Compound  Case  Method  Remark  E(+3/+2) − E$_V$ in bixbyite In$_2$O$_3$ [eV]
carbon substituted for oxygen near the interface of amorphous Al$_2$O$_3$ with the (001) face of bixbyite In$_2$O$_3$  2.5 Å into the bixbyite In2O3 from interface 1  HISS  one site in one model; a metastable level in HSE06; includes a wider rearrangement of the stack; the same calculation in HSE06 missed its lab check  1.41